First-principles data

Formula; Space group; Theory; Mean distance from the Au site to its 4 nearest neighbours [Å]
CdAu2GeSe3Te; #8; r2SCAN meta-GGA; 2.692